First-principles data

We ran AM05 on Cu1 Mo1 Nb1 (P4/nmm) and found that its computed band gap E_g is 0.00 eV. We ran DFT-LDA on β-Sn (I41/amd) (+1.6% biaxial strain in the (100) plane) and found that its computed band gap E_g is 0.00 eV. As measured, unstrained Sn (I41/amd) has a band gap of 0 eV (a metal, no gap). When Ir3 Si1 V2 (P4/mmm) is calculated with optB88-vdW, the computed band gap E_g is 0.00 eV. When H2 S1 Sn1 (Cm) is calculated with r2SCANh, the computed band gap E_g is 2.63 eV. When FrLuSe2 (R-3m) (-0.8% biaxial strain in the (10-10) plane) is calculated with DFT (PBEsol), the computed band gap E_g is 1.53 eV. When Ga1 Rh1 S1 (Pmn21) (+1% uniaxial strain along [010]) is calculated with rMS-RPBEl, the computed band gap E_g is 0.34 eV. We ran HSE06 hybrid DFT on P1 Se1 Zn1 (Pmn21) and found that its computed band gap E_g is 0.00 eV. When TiNbAl4 (F-43m) is calculated with OFR2, the computed band gap E_g is 0.00 eV.